Calculations on wurtzite-structure GaN containing 25 at.% zinc and 25 at.% zirconium relative to total cations (σ = 0, single SQS configuration, Ga₂₄Zn₁₂Zr₁₂N₄₈) with HSE06 (remark: not checked against measurements) yield a clamped static relative permittivity perpendicular to the c axis of 11.57 and a static dielectric constant parallel to c at constant strain, ε∥^S of 20.65.

Calculations on wurtzite-structure GaN containing 4.17 at.% lithium and 8.33 at.% titanium relative to total cations (σ = 0, single SQS configuration, Ga₄₂Ti₄Li₂N₄₈) with LDA (remark: not checked against measurements) yield a clamped static relative permittivity perpendicular to the c axis of 10.60 and a static dielectric constant parallel to c at constant strain, ε∥^S of 11.89.